{"formula": "Sc(C2H4NO2)(OH)(H2O)4⁺ (aq)", "case": "pentagonal bipyramidal, singlet, ligand bound by 1 amine N and 1 carboxyl O; ligand, in any protonation state: glycinate", "xc": "ωB97M-V/SMD//B3LYP-D4 with no outer waters", "WBI of the Sc–O bond to the ligand's carboxyl group": 0.43, "Wiberg bond index between Sc and the amine N of the ligand": 0.32, "Wiberg index W_Sc–OH": 0.85, "lowest Sc–OH2 Wiberg bond index": 0.26, "maximum Sc–OH₂ Wiberg bond index": 0.30}